Formula & Functional & Remark & Activation energy relative to the separately adsorbed reactants [eV] \\
\hline
reaction Mo(N(CH3)2)2* + O* → Mo(CH3NCH2)(N(CH3)2)* + OH* on Mo(111) & optB88-vdW//rev-vdW-DF2 & the same calculation in rev-vdW-DF2 missed its lab check & 0.95 \\